Simulation summary

1. tetragonal MgC2 (magnesium acetylide) (P42/mnm), -0.8% biaxial strain in the (110) plane: MACE-MPA-0 (machine-learned potential) E(ε) − E(0) 1.219 meV atom⁻¹, direction-averaged in-plane stress σip (positive for tension) -1.953 GPa
2. rhombohedral Ba2BiTaO6, +2% biaxial strain in the (10-10) plane: GGA-PBEsol E(ε) − E(0) 3.375 meV atom⁻¹, direction-averaged in-plane stress σip (positive for tension) 2.884 GPa
3. pyrite-type PbO2 (Pa-3), +4.5% shear strain between [110] and [001]: SG4 E(ε) − E(0) 5.486 meV atom⁻¹, tangential stress 2.995 GPa
4. Fe7Ga (I4/mmm), +3% biaxial strain in the (110) plane: MACE-MPA-0 (machine-learned potential) E(ε) − E(0) 14.55 meV atom⁻¹, direction-averaged in-plane stress σip (positive for tension) 6.426 GPa
5. orthorhombic sodium platinum selenide (Na2PtSe2) (Cmc21), -1.2% uniaxial strain along [010]: r2SCAN meta-GGA E(ε) − E(0) 0.370 meV atom⁻¹, stress along the uniaxial loading direction (positive for tension) -0.446 GPa
6. trigonal GaAl5PAs5 (P3m1), -2.4% biaxial strain in the (0001) plane: GGA-PBEsol E(ε) − E(0) 14.01 meV atom⁻¹, direction-averaged in-plane stress σip (positive for tension) -4.314 GPa
7. CsZnTlF4 (I4mm), +3% uniaxial strain along [001]: r2SCAN+SOC E(ε) − E(0) 1.651 meV atom⁻¹, stress along the uniaxial loading direction (positive for tension) 0.922 GPa
8. 4H-silicon carbide, +3% shear strain between [0001] and [1-100]: r2SCAN meta-GGA E(ε) − E(0) 4.987 meV atom⁻¹, tangential stress 5.150 GPa
9. rhombohedral In2Al2As3Sb (R3m), +3% uniaxial strain along [1-100]: SG4 E(ε) − E(0) 4.723 meV atom⁻¹, stress along the uniaxial loading direction (positive for tension) 2.071 GPa
10. orthorhombic GeSi5 (Imm2), +2% uniaxial strain along [001]: GFN1-xTB (tight binding) E(ε) − E(0) 2.432 meV atom⁻¹, stress along the uniaxial loading direction (positive for tension) 1.768 GPa
11. trigonal W4Se5Te3 (P3m1), +3% uniaxial strain along [1-100], other dimensions held: rVV10 E(ε) − E(0) 9.433 meV atom⁻¹, stress along the uniaxial loading direction (positive for tension) 4.190 GPa
12. monoclinic Ge5SSeTe3 (Cm), -1% biaxial strain in the (001) plane: r2SCAN meta-GGA E(ε) − E(0) 0.877 meV atom⁻¹, direction-averaged in-plane stress σip (positive for tension) -0.560 GPa
13. orthorhombic Al2B3N5 (Imm2), -1% biaxial strain in the (001) plane: PET-OMAD-S+D3(BJ) (machine-learned potential) E(ε) − E(0) 2.422 meV atom⁻¹, direction-averaged in-plane stress σip (positive for tension) -5.263 GPa
14. trigonal magnesium cadmium zinc oxide (MgCdZnO3) (P3m1), -1.5% biaxial strain in the (0001) plane: PET-MAD-S 1.6 (machine-learned potential) E(ε) − E(0) 3.668 meV atom⁻¹, direction-averaged in-plane stress σip (positive for tension) -3.050 GPa
15. rhombohedral Mg2Cd3S3Se2 (R3m), +3% biaxial strain in the (0001) plane, other dimensions held: r2SCAN meta-GGA E(ε) − E(0) 17.27 meV atom⁻¹, direction-averaged in-plane stress σip (positive for tension) 3.381 GPa
16. cubic LiLuNiSn intermetallic (F-43m), -2% biaxial strain in the (001) plane: GGA-PBEsol E(ε) − E(0) 8.070 meV atom⁻¹, direction-averaged in-plane stress σip (positive for tension) -3.946 GPa
17. rhombohedral In3GaSe2S2 (R3m), -1% biaxial strain in the (0001) plane: r2SCAN+D3(BJ) E(ε) − E(0) 1.735 meV atom⁻¹, direction-averaged in-plane stress σip (positive for tension) -1.056 GPa
18. orthorhombic Mg5SSe4 (Immm), +1.2% uniaxial strain along [010]: GGA-PBEsol E(ε) − E(0) 0.950 meV atom⁻¹, stress along the uniaxial loading direction (positive for tension) 1.305 GPa
19. tetragonal Cu2AlBS4 (I-4), +1.6% biaxial strain in the (001) plane: r2SCAN meta-GGA E(ε) − E(0) 3.250 meV atom⁻¹, direction-averaged in-plane stress σip (positive for tension) 1.967 GPa
20. triclinic RbCdYBr5Cl (P1), -1% uniaxial strain along [001]: r2SCAN meta-GGA E(ε) − E(0) 0.081 meV atom⁻¹, stress along the uniaxial loading direction (positive for tension) -0.069 GPa
21. orthorhombic barium silver tin sulfide (BaAg2SnS4) (I222), -3.6% uniaxial strain along [010]: r2SCAN meta-GGA E(ε) − E(0) 3.187 meV atom⁻¹, stress along the uniaxial loading direction (positive for tension) -1.136 GPa
22. monoclinic Al4S4TeSe (Cm), -4.5% biaxial strain in the (100) plane: r2SCAN+D3(BJ) E(ε) − E(0) 47.99 meV atom⁻¹, direction-averaged in-plane stress σip (positive for tension) -7.791 GPa
23. Ba3NiO4 (R-3c), +2.4% uniaxial strain along [11-20], other dimensions held: GGA-PBEsol (remark: doubtful: two programs disagree under PBEsol) E(ε) − E(0) 4.408 meV atom⁻¹
24. ZnTe (F-43m), +1.6% uniaxial strain along [111], other dimensions held: bond-order (force field) E(ε) − E(0) 1.944 meV atom⁻¹, stress along the uniaxial loading direction (positive for tension) 1.391 GPa